DFT results

GFN1-xTB (tight binding) predicts that Mo1 S2 Se2 W1 (space group P-6m2, No. 187) has a direction-averaged hole mass mh (harmonic mean) of 1.049 mₑ, a polycrystalline shear modulus in the Voigt-Reuss-Hill approximation of 29.86 GPa, a Hill Young's modulus EH of 75.61 GPa, a c11 of 166.6 GPa and a c12 of 31.82 GPa.
AM05 gives M'-lutetium orthotantalate (+1.5% uniaxial strain along [010]) a direction-averaged hole mass mh (harmonic mean) of 2.401 mₑ.
As measured, CsI (Pm-3m) has a shear modulus of 7.2 GPa, a Young's modulus of 18 GPa (cubic, 293 K, polycrystal average from single-crystal data), a C11 of 24.5 GPa (single crystal, 293 K, ultrasonic) and a C12 of 6.61 GPa (CsCl type, single crystal, 298 K). DFT-PBE gives CsCl-type caesium iodide a direction-averaged hole mass mh (harmonic mean) of 1.056 mₑ, a polycrystalline shear modulus in the Voigt-Reuss-Hill approximation of 5.47 GPa, a Hill Young's modulus EH of 13.85 GPa, a c11 of 21.19 GPa and a c12 of 4.21 GPa.
DFT-PBE gives Al2 In3 P5 (space group R3m, No. 160) (+2.4% biaxial strain in the (0001) plane, other dimensions held) a direction-averaged hole mass mh (harmonic mean) of 0.189 mₑ, an elastic strain energy of 13.41 meV per atom and an average in-plane normal stress (+ tensile, − compressive) of 3.552 GPa.
PBE+D3 predicts that Cd1 Mg1 Te4 Zn2 (space group Pm, No. 6) (-0.75% biaxial strain in the (001) plane) has a direction-averaged hole mass mh (harmonic mean) of 0.238 mₑ.
DFT-PBE gives LaSnAlTiO6 (space group F-43m) (-3.6% uniaxial strain along [001]) a direction-averaged hole mass mh (harmonic mean) of 0.534 mₑ.
DFT-PBEsol gives Al1 Ga1 N4 Sc2 (space group Imm2, No. 44) (+1% uniaxial strain along [010]) a direction-averaged hole mass mh (harmonic mean) of 0.331 mₑ, an elastic strain energy of 0.897 meV per atom and an applied uniaxial stress (σ > 0 for tension) of 2.817 GPa.
AM05 predicts that ScBi2AlO6 (space group R3) (+1% biaxial strain in the (0001) plane) has a direction-averaged hole mass mh (harmonic mean) of 1.899 mₑ.
DFT-PBE predicts that Ba1 Hf2 O6 Sr1 (space group P4/mmm, No. 123) (+1% uniaxial strain along [001], other dimensions held) (remark: doubtful) has a direction-averaged hole mass mh (harmonic mean) of 1.287 mₑ.
r²SCAN+D3(BJ) predicts that Hg2 I6 Pb1 (space group R3m, No. 160) has a direction-averaged hole mass mh (harmonic mean) of 0.899 mₑ.
DFT (LDA) gives YNbO4 (space group P-4m2) a direction-averaged hole mass mh (harmonic mean) of 1.394 mₑ.
DFT (r2SCAN) gives Cd5 Hg2 Se1 Te6 (space group Imm2, No. 44) a direction-averaged hole mass mh (harmonic mean) of 0.141 mₑ.
DFT-PBEsol gives Al5 B3 N8 (space group Cm, No. 8) a direction-averaged hole mass mh (harmonic mean) of 0.885 mₑ.
PBEsol+D3 gives an ultrathin sheet of Hg1 Pb1 Se2 a direction-averaged hole mass mh (harmonic mean) of 0.158 mₑ.
In the lab, unstrained GaAs (zinc blende, F-43m) shows a hole mass of 0.5 m_e. GLLB-SC gives zinc blende gallium(III) arsenide (space group F-43m, No. 216) (-1.6% biaxial strain in the (001) plane) a direction-averaged hole mass mh (harmonic mean) of 0.080 mₑ.
DFT-PBE gives Al2 Ga1 P3 (space group P3m1, No. 156) (on the lattice of GaAl2As3) a direction-averaged hole mass mh (harmonic mean) of 0.225 mₑ.